* Hf3Te2 (001) in I4/mmm: r2SCAN+D4 surface energy 0.17 J/m²
* GdZnSi3 in I4mm, (100) surface: r2SCAN+rVV10 work function 4.16 eV
* MnVSbO6 in Pbcn: r2SCAN+U lowest optical vibration 52 cm⁻¹
* CuGa3As2Se2 in P-4m2: r2SCAN+rVV10 volume 22.0 Å³ per atom
* RbNaCoO3 in C2/c: r2SCAN+U free path beyond which half of the heat is carried at 300 K by the Boltzmann equation in r2SCAN+U 13.8 nm, share of the heat-carrying phonons' scattering that is by four-phonon collisions at 300 K by the Boltzmann equation in r2SCAN+U 10.1 %, rise in the lattice thermal conductivity in r2SCAN+U at 300 K with one isotope of each element 0.34 %
* Rb2ZrTe3 in P21/c: Boltzmann equation in r2SCAN+rVV10 share of the lattice thermal conductivity that is tunnelling between modes at 300 K by the Boltzmann equation in r2SCAN 35.15 %, ratio of the best direction's lattice thermal conductivity to the worst's at 300 K by the Boltzmann equation in r2SCAN 2.52, lattice thermal conductivity in its worst direction at 300 K by the Boltzmann equation in r2SCAN 0.24 W/(m K), mean width of the phonons, as a share of their frequency, at 300 K by the Boltzmann equation in r2SCAN 6.27 %, mean lattice thermal conductivity at 300 K by the Boltzmann equation in r2SCAN 0.38 W/(m K)
* CaLaZn10 (013) in Pmmm: r2SCAN meta-GGA surface energy 1.15 J/m²
* Sr4In3Ge in Amm2: r2SCAN meta-GGA volume 34.3 Å³ per atom
* G-phase Ta6Co16Ge7 (100): r2SCAN meta-GGA surface energy 2.36 J/m²
* Be2GeSiN4 in I-4: r2SCAN+rVV10 volume 8.7 Å³ per atom
* Pr5GeSi2 in I4/mcm: r2SCAN meta-GGA (remark: 4f moments left out) net magnetic moment 0.12 μB per atom
* full-Heusler Ru2VGa: r2SCAN meta-GGA density 10.06 g/cm³, energy above competing phases -145 meV/atom, cohesive energy 5.58 eV/atom, states at Fermi level 0.13 per eV per atom